Calculations on the aqueous conversion of [Co(C2O4)(OH)(H2O)3]⁻ (octahedral, quartet, ligand bound by 2 carboxyl O) to [Co(C2O4)(OH)(H2O)2]⁻ (trigonal bipyramidal, quartet, ligand bound by 2 carboxyl O) (balanced by liquid water; ligand, in any protonation state: oxalate) with LC-ωPBE-D3(BJ)/SMD//B3LYP-D4 with no outer waters (remark: not checked against measurements) yield a standard Gibbs energy change at 25 °C of 0.5 kJ/mol.

With r²SCAN-D4/SMD//B3LYP-D4 with no outer waters, we obtain for the aqueous conversion of [As(HO2)3(OH)3]⁻ (octahedral, singlet, ligand bound by 3 O, protonated at O ×3) to [AsO(HO2)3(OH)]⁻ (trigonal bipyramidal, singlet, ligand bound by 3 O, protonated at O ×3) (balanced by liquid water; ligand, in any protonation state: peroxide) (remark: not checked against measurements) a standard Gibbs energy change at 25 °C of 9.5 kJ/mol.

With ωB97M-V/SMD//B3LYP-D4 with no outer waters, we obtain for the aqueous conversion of [Fe(C6H4N3)(H2O)5]⁺ (octahedral, quintet, ligand bound by 1 ring N) to [Fe(C6H5N3)(OH)(H2O)4]⁺ (octahedral, quintet, ligand bound by 1 ring N, protonated at ring N) (balanced by liquid water; ligand, in any protonation state: benzotriazole) (remark: not checked against measurements) a standard Gibbs energy change at 25 °C of 16.2 kJ/mol.

With ωB97M-V/SMD//B3LYP-D4 with no outer waters, we obtain for the aqueous conversion of [Te(C6H5O7)(OH)4]⁻ (octahedral, singlet, ligand bound by 1 alcohol O and 1 carboxyl O, protonated at carboxyl O) to [TeO(C6H5O7)(OH)2]⁻ (octahedral, singlet, ligand bound by 1 alcohol O and 2 carboxyl O, protonated at carboxyl O) (balanced by liquid water; ligand, in any protonation state: citrate) (remark: not checked against measurements) a standard Gibbs energy change at 25 °C of -11.1 kJ/mol.

Calculations on the aqueous conversion of [Ni(C2H6O7P2)(H2O)4] (octahedral, triplet, ligand bound by 2 phosphoryl O, protonated at alcohol O and phosphoryl O ×2) to [Ni(C2H6O7P2)(H2O)3] (octahedral, triplet, ligand bound by 1 alcohol OH and 2 phosphoryl O, protonated at coordinated alcohol O and phosphoryl O ×2) (balanced by liquid water; ligand, in any protonation state: 1-hydroxyethane-1,1-diphosphonate) with r²SCAN-D4/SMD//B3LYP-D4 with no outer waters (remark: not checked against measurements) yield a standard Gibbs energy change at 25 °C of 14.6 kJ/mol.

With PBE0-D3(BJ)/SMD//B3LYP-D4 with no outer waters, we obtain for the aqueous conversion of [MoOF3(OH)(H2O)]⁻ (distorted octahedral, doublet) to [MoOF3(OH)]⁻ (trigonal bipyramidal, doublet) (water in the balanced reaction taken as liquid) (remark: not checked against measurements) a standard Gibbs energy change at 25 °C of -10.0 kJ/mol.

With ωB97M-V/SMD//B3LYP-D4 with 12 explicit outer waters and a learned potential's vibrations, we obtain for the aqueous conversion of [Ag(C2H7NO)(H2O)]⁺ (linear, singlet, ligand bound by 1 amine N, protonated at alcohol O) to [Ag(C2H7NO)(H2O)2]⁺ (T-shaped, singlet, ligand bound by 1 amine N, protonated at alcohol O) (balanced by liquid water; ligand, in any protonation state: ethanolamine) (remark: not checked against measurements; unsure by about 10 kJ/mol) a standard Gibbs energy change at 25 °C of 15.0 kJ/mol.

With ωB97M-V/SMD//B3LYP-D4 with no outer waters, we obtain for the aqueous conversion of [Ta(HPO4)(OH)3(H2O)2] (distorted octahedral, singlet, ligand bound by 1 phosphoryl O, protonated at phosphoryl O) to [Ta(H2PO4)(OH)4(H2O)] (octahedral, singlet, ligand bound by 1 phosphoryl O, protonated at phosphoryl O ×2) (balanced by liquid water; ligand, in any protonation state: phosphate) (remark: not checked against measurements) a standard Gibbs energy change at 25 °C of -6.4 kJ/mol.

With PBE0-D3(BJ)/SMD//B3LYP-D4 with no outer waters, we obtain for the aqueous conversion of [In(C2H7NO)(OH)(H2O)3]²⁺ (distorted octahedral, singlet, ligand bound by 1 alcohol OH and 1 amine N, protonated at coordinated alcohol O) to [In(C2H8NO)(OH)2(H2O)3]²⁺ (octahedral, singlet, ligand bound by 1 alcohol OH, protonated at amine N and coordinated alcohol O) (balanced by liquid water; ligand, in any protonation state: ethanolamine) (remark: not checked against measurements) a standard Gibbs energy change at 25 °C of 8.2 kJ/mol.

Calculations on the aqueous conversion of [Cu(NO2)(H2O)3] (roughly tetrahedral, singlet, ligand bound by 1 N) to [Cu(NO2)(H2O)] (linear, singlet, ligand bound by 1 N) (balanced by liquid water; ligand, in any protonation state: nitrite) with r²SCAN-D4/SMD//B3LYP-D4 with no outer waters (remark: not checked against measurements) yield a standard Gibbs energy change at 25 °C of 6.2 kJ/mol.

Calculations on the aqueous conversion of [Cu(C6H12NO4)(H2O)] (roughly tetrahedral, singlet, ligand bound by 1 alcohol OH, 1 amine N and 1 carboxyl O, protonated at alcohol O and coordinated alcohol O) to [Cu(C6H12NO4)] (seesaw, singlet, ligand bound by 2 alcohol OH, 1 amine N and 1 carboxyl O, protonated at coordinated alcohol O ×2) (balanced by liquid water; ligand, in any protonation state: bicinate) with ωB97M-V/SMD//B3LYP-D4 with no outer waters (remark: not checked against measurements) yield a standard Gibbs energy change at 25 °C of 14.7 kJ/mol.

With LC-ωPBE-D3(BJ)/SMD//B3LYP-D4 with no outer waters, we obtain for the aqueous conversion of [Sn(C3H4N2)(OH)(H2O)]⁺ (distorted trigonal pyramidal, singlet, ligand bound by 1 ring N, protonated at ring N) to [Sn(C3H4N2)(OH)(H2O)2]⁺ (seesaw, singlet, ligand bound by 1 ring N, protonated at ring N) (balanced by liquid water; ligand, in any protonation state: imidazole) (remark: not checked against measurements) a standard Gibbs energy change at 25 °C of 3.8 kJ/mol.

With PBE0-D3(BJ)/SMD//B3LYP-D4 with no outer waters, we obtain for the aqueous conversion of [Fe(C2H3N3)(H2O)5]²⁺ (octahedral, quintet, ligand bound by 1 ring N, protonated at ring N) to [Fe(C2H3N3)(H2O)4]²⁺ (trigonal bipyramidal, quintet, ligand bound by 1 ring N, protonated at ring N) (balanced by liquid water; ligand, in any protonation state: 1,2,4-triazole) (remark: not checked against measurements) a standard Gibbs energy change at 25 °C of 19.2 kJ/mol.

Calculations on the aqueous conversion of [Cd(C4H4O6)(H2O)5] (capped trigonal prismatic, singlet, ligand bound by 1 alcohol OH and 1 carboxyl O, protonated at alcohol O and coordinated alcohol O) to [Cd(C4H4O6)(H2O)3] (octahedral, singlet, ligand bound by 1 alcohol OH and 2 carboxyl O, protonated at alcohol O and coordinated alcohol O) (balanced by liquid water; ligand, in any protonation state: L-tartrate) with r²SCAN-D4/SMD//B3LYP-D4 with no outer waters (remark: not checked against measurements) yield a standard Gibbs energy change at 25 °C of -8.0 kJ/mol.

With r²SCAN-D4/SMD//B3LYP-D4 with no outer waters, we obtain for the aqueous conversion of [CeF4(H2O)4] (dodecahedral, singlet) to [CeF4(H2O)3] (pentagonal bipyramidal, singlet) (water in the balanced reaction taken as liquid) (remark: not checked against measurements) a standard Gibbs energy change at 25 °C of -2.3 kJ/mol.

With ωB97M-V/SMD//B3LYP-D4 with 12 explicit outer waters and a learned potential's vibrations, we obtain for the aqueous conversion of [Hg(C2O4)(H2O)3] (trigonal bipyramidal, singlet, ligand bound by 2 carboxyl O) to [Hg(C2O4)(H2O)4] (octahedral, singlet, ligand bound by 2 carboxyl O) (balanced by liquid water; ligand, in any protonation state: oxalate) (remark: not checked against measurements; unsure by about 10 kJ/mol) a standard Gibbs energy change at 25 °C of 3.0 kJ/mol.

With ωB97M-V/SMD//B3LYP-D4 with no outer waters, we obtain for the aqueous conversion of [Hf(HPO4)(OH)4(H2O)]²⁻ (octahedral, singlet, ligand bound by 1 phosphoryl O, protonated at phosphoryl O) to [Hf(H2PO4)(OH)5]²⁻ (octahedral, singlet, ligand bound by 1 phosphoryl O, protonated at phosphoryl O ×2) (balanced by liquid water; ligand, in any protonation state: phosphate) (remark: not checked against measurements) a standard Gibbs energy change at 25 °C of 8.9 kJ/mol.

Calculations on the aqueous conversion of [Cd(C2O4)(H2O)4] (octahedral, singlet, ligand bound by 2 carboxyl O) to [Cd(C2O4)(H2O)3] (trigonal bipyramidal, singlet, ligand bound by 2 carboxyl O) (balanced by liquid water; ligand, in any protonation state: oxalate) with LC-ωPBE-D3(BJ)/SMD//B3LYP-D4 with no outer waters (remark: not checked against measurements) yield a standard Gibbs energy change at 25 °C of 1.4 kJ/mol.

With PBE0-D3(BJ)/SMD//B3LYP-D4 with no outer waters, we obtain for the aqueous conversion of [In(C3H4N2)2(H2O)4]³⁺ (octahedral, singlet, ligand bound by 2 ring N, protonated at ring N ×2) to [In(C3H4N2)2(H2O)5]³⁺ (pentagonal bipyramidal, singlet, ligand bound by 2 ring N, protonated at ring N ×2) (balanced by liquid water; ligand, in any protonation state: pyrazole) (remark: not checked against measurements) a standard Gibbs energy change at 25 °C of 19.2 kJ/mol.

With r²SCAN-D4/SMD//B3LYP-D4 with no outer waters, we obtain for the aqueous conversion of [In(C5H7O2)(OH)(H2O)3]⁺ (octahedral, singlet, ligand bound by 2 carbonyl O) to [In(C5H7O2)(OH)(H2O)2]⁺ (trigonal bipyramidal, singlet, ligand bound by 2 carbonyl O) (balanced by liquid water; ligand, in any protonation state: acetylacetonate) (remark: not checked against measurements) a standard Gibbs energy change at 25 °C of 20.8 kJ/mol.

With PBE0-D3(BJ)/SMD//B3LYP-D4 with no outer waters, we obtain for the aqueous conversion of [Mg(H3SiO4)(H2O)5]⁺ (octahedral, singlet, ligand bound by 1 O, protonated at O ×3) to [Mg(H3SiO4)(H2O)4]⁺ (trigonal bipyramidal, singlet, ligand bound by 1 O, protonated at O ×3) (balanced by liquid water; ligand, in any protonation state: silicate) (remark: not checked against measurements) a standard Gibbs energy change at 25 °C of 1.5 kJ/mol.

Calculations on the aqueous conversion of [In(SO3)(H2O)5]⁺ (pentagonal bipyramidal, singlet, ligand bound by 2 O) to [In(HSO3)(OH)(H2O)4]⁺ (octahedral, singlet, ligand bound by 1 O, protonated at O) (balanced by liquid water; ligand, in any protonation state: sulfite) with PBE0-D3(BJ)/SMD//B3LYP-D4 with no outer waters (remark: not checked against measurements) yield a standard Gibbs energy change at 25 °C of 8.1 kJ/mol.

With ωB97M-V/SMD//B3LYP-D4 with no outer waters, we obtain for the aqueous conversion of [CrF4(OH)(H2O)]²⁻ (octahedral, quartet) to [CrF4(OH)]²⁻ (square pyramidal, quartet) (balanced by liquid water) (remark: not checked against measurements) a standard Gibbs energy change at 25 °C of 23.3 kJ/mol.

Calculations on the aqueous conversion of [Ce(NH3)(H2O)8]⁴⁺ (tricapped trigonal prismatic, singlet) to [Ce(NH3)(H2O)7]⁴⁺ (square antiprismatic, singlet) (water in the balanced reaction taken as liquid) with r²SCAN-D4/SMD//B3LYP-D4 with no outer waters (remark: not checked against measurements) yield a standard Gibbs energy change at 25 °C of 7.8 kJ/mol.

With ωB97M-V/SMD//B3LYP-D4 with no outer waters, we obtain for the aqueous conversion of [Ag(C6H5N3)(H2O)3]⁺ (roughly tetrahedral, singlet, ligand bound by 1 ring N, protonated at ring N) to [Ag(C6H5N3)(H2O)]⁺ (linear, singlet, ligand bound by 1 ring N, protonated at ring N) (balanced by liquid water; ligand, in any protonation state: benzotriazole) (remark: not checked against measurements; a structure keeps a stray imaginary mode) a standard Gibbs energy change at 25 °C of -27.5 kJ/mol.

Calculations on the aqueous conversion of [SiO(OH)3]⁻ (tetrahedral, singlet) to [Si(OH)5]⁻ (trigonal bipyramidal, singlet) (water in the balanced reaction taken as liquid) with PBE0-D3(BJ)/SMD//B3LYP-D4 with no outer waters (remark: not checked against measurements) yield a standard Gibbs energy change at 25 °C of 18.6 kJ/mol.

Calculations on the aqueous conversion of [Pb(NO3)(H2O)4]⁺ (roughly square pyramidal, singlet, ligand bound by 1 O) to [Pb(NO3)(H2O)4]⁺ (pentagonal pyramidal, singlet, ligand bound by 2 O) (ligand, in any protonation state: nitrate) with PBE0-D3(BJ)/SMD//B3LYP-D4 with no outer waters (remark: not checked against measurements) yield a standard Gibbs energy change at 25 °C of -7.7 kJ/mol.

Calculations on the aqueous conversion of [Co(CHO2)(H2O)5]⁺ (octahedral, quartet, ligand bound by 1 carboxyl O) to [Co(CHO2)(H2O)4]⁺ (octahedral, quartet, ligand bound by 2 carboxyl O) (balanced by liquid water; ligand, in any protonation state: formate) with PBE0-D3(BJ)/SMD//B3LYP-D4 with no outer waters (remark: not checked against measurements) yield a standard Gibbs energy change at 25 °C of 5.4 kJ/mol.

Calculations on the aqueous conversion of [SiF3(OH)(H2O)2] (octahedral, singlet) to [SiF3(OH)] (tetrahedral, singlet) (balanced by liquid water) with ωB97M-V/SMD//B3LYP-D4 with 12 explicit outer waters and a learned potential's vibrations (remark: not checked against measurements; unsure by about 10 kJ/mol) yield a standard Gibbs energy change at 25 °C of 25.0 kJ/mol.

Calculations on the aqueous conversion of [Ge(C6H4O2)(OH)2(H2O)] (trigonal bipyramidal, singlet, ligand bound by 2 phenolic O) to [Ge(C6H5O2)(OH)3] (tetrahedral, singlet, ligand bound by 1 phenolic O, protonated at phenolic O) (balanced by liquid water; ligand, in any protonation state: catecholate) with PBE0-D3(BJ)/SMD//B3LYP-D4 with no outer waters (remark: not checked against measurements) yield a standard Gibbs energy change at 25 °C of 7.1 kJ/mol.

With LC-ωPBE-D3(BJ)/SMD//B3LYP-D4 with no outer waters, we obtain for the aqueous conversion of [Ru(C6H4O2)(H2O)4]⁺ (octahedral, doublet, ligand bound by 2 phenolic O) to [Ru(C6H5O2)(OH)(H2O)4]⁺ (octahedral, doublet, ligand bound by 1 phenolic O, protonated at phenolic O) (balanced by liquid water; ligand, in any protonation state: catecholate) (remark: not checked against measurements) a standard Gibbs energy change at 25 °C of 28.2 kJ/mol.

Calculations on the aqueous conversion of [Ce(HO2)2(H2O)5]²⁺ (distorted tricapped trigonal prismatic, singlet, ligand bound by 2 O and 2 OH, protonated at coordinated O ×2) to [Ce(HO2)2(H2O)6]²⁺ (bicapped square antiprismatic, singlet, ligand bound by 2 O and 2 OH, protonated at coordinated O ×2) (balanced by liquid water; ligand, in any protonation state: peroxide) with ωB97M-V/SMD//B3LYP-D4 with no outer waters (remark: not checked against measurements) yield a standard Gibbs energy change at 25 °C of 1.8 kJ/mol.